Computed values

At the PBEsol0 level, a neutral S vacancy defect ($\mathrm{Vac_{S}}$) in Rb$_2$Mn$_3$S$_4$ (Ibam) (36-atom host supercell) (remark: not the ground state) shows a calculated max. energy gap near E$_F$ of 2.303 eV, a calculated HOMO-LUMO gap of 2.303 eV, a total spin magnetic moment of the cell of 60 μ_B and a largest local spin magnetic moment μ$_{spin}$ of 4.540 μ_B.

At the r²SCAN level, a neutral H interstitial in Ba2RuN2 (I4/mmm) (25-atom cell) shows a calculated HOMO-LUMO gap of 0.000 eV.

According to PET-OMat-S (machine-learned potential), the (100) surface plane of NbW$_8$ (I4/mmm) (slab thickness = 19.0 Å) has an E$_{surf}$ of 3.95 J m⁻².

According to GGA-PBEsol, MgGa$_2$S$_2$Te$_2$ (P1) has a harmonic average of the effective mass of holes over crystal directions of 0.856 m0, an isotropic shear modulus μ (Hill approximation) of 17.11 GPa, a modulus of elasticity (Hill average) of 43.85 GPa, an ω$_{max}$(Γ) of the simulation cell of 342.8 cm⁻¹, a Poisson's ratio (Hill) of 0.281 and a v$_L$ (polycrystal) of 3.615 km s⁻¹.